Simulation summary

At the ωB97X-D3(BJ) level, the pre-reaction complex of the gas-phase protolysis W(CH$_{3}$)$_{5}$(NH$_{2}$) + NH$_{3}$ → W(CH$_{3}$)$_{4}$(NH$_{2}$)$_{2}$ + CH$_{4}$ (singlet state) shows a r_H–C (bond formed during the reaction) of 2.59 Å and a Mayer bond order (MBO) of the H–C bond created during the reaction of 0.00. According to ωB97X-D3(BJ), the pre-reaction complex of the gas-phase protolysis Ta(CH$_{3}$)$_{2}$Cl$_{3}$ + HCl → Ta(CH$_{3}$)Cl$_{4}$ + CH$_{4}$ (singlet state) has a r_H–C (bond formed during the reaction) of 3.42 Å and a Mayer bond order (MBO) of the H–C bond created during the reaction of 0.00. According to ωB97X-D3(BJ), the Ta(CH$_{3}$)$_{3}$Cl$_{2}$ + HBr → Ta(CH$_{3}$)$_{2}$BrCl$_{2}$ + CH$_{4}$ TS (protolysis, gas phase) (singlet pathway) has a r_H–C (forming bond) of 1.58 Å and a Mayer bond order of the forming H-C bond of 0.21. At the ωB97X-D3(BJ) level, the pre-reaction complex of the gas-phase protolysis Sn(CH$_{3}$O)(CH$_{3}$)$_{3}$ + CH$_{3}$OH → Sn(CH$_{3}$O)$_{2}$(CH$_{3}$)$_{2}$ + CH$_{4}$ (singlet state) shows a r_H–C (bond formed during the reaction) of 3.34 Å and a Mayer bond order (MBO) of the H–C bond created during the reaction of 0.00.